{"compound": "Hf6 Pd1 Te2", "space_group": "P6̄2m", "method": "r2SCAN", "intensity reflection coefficient at 450 nm [%]": 49, "intensity reflection coefficient at 550 nm [%]": 51, "intensity reflection coefficient at 633 nm [%]": 56, "intensity reflection coefficient at 650 nm [%]": 58}